Computed values

We ran SOGGA11 on WSeTe (P$\bar{1}$, #2) (C2/m ordering) and found that its average DOS within approximately ±0.4 eV of the Fermi level is 0.258 states/eV per atom.